* CrAlF6 (P4/mmm), spins parallel: PBEsol+U mean atomic volume 13.0 Å³/atom
* C18H10Cl2O2Se2 (P-1, triclinic): r²SCAN+D3(BJ) lattice parameter along the a axis 3.878 angstrom, b 8.812 angstrom, unit-cell edge length c 11.29 angstrom, density 2.106 g/cc, average nearest-neighbor distance 1.274 angstrom, min. Cl–1NN distance 1.738 angstrom
* Ga4HgAs4S (R3m, rhombohedral), (10-10) plane strained biaxially by +2.4%: r²SCAN (remark: doubtful: the gap is so narrow that the bands may be inverted) conduction-band effective mass 0.03 m₀
* Zr3TiS4Se4 (P3m1, trigonal): HSE06+D3 lattice parameter along the a axis 7.314 angstrom, unit-cell edge length c 6.111 angstrom, density 4.491 g/cc, average nearest-neighbor distance 2.527 angstrom, min. S–1NN distance 2.452 angstrom, longest center-to-vertex distance in the S coordination polyhedron 2.540 angstrom
* InGa3P4 (P-4m2): r²SCAN mean atomic volume 21.5 Å³/atom
* VNiO4 (P2/c, monoclinic), 6 GPa: WC net spin moment 0.16 μ_B/atom
* NiInAg2F8 (P2/m, monoclinic): MS1 DOS within ~0.4 eV of EF 0.296 states/eV per atom, spin polarisation near the Fermi level 77.28 %, maximum local spin moment 1.464 Bohr magnetons
* MnFe2PdCo2 (P4mm): r²SCAN-L DOS within ~0.2 eV of EF 0.689 states/eV per atom, spin polarisation near the Fermi level -59.69 %, maximum local spin moment 3.726 Bohr magnetons